Simulation summary

Within DFT-r2SCAN, Pd incorporated on the Al sublattice in D0c Pt₃Al (25% Pd) is found to have a density of states within about 0.4 eV of the Fermi level of 0.837 states/eV per atom. Within DFT-PBEsol, a neutral Rh-on-Ga antisite (site 1 of 3) in HfRh4Ga3 (space group P4/mmm) (32-atom cell) is found to have a density of states within about 0.4 eV of the Fermi level of 0.440 states/eV per atom.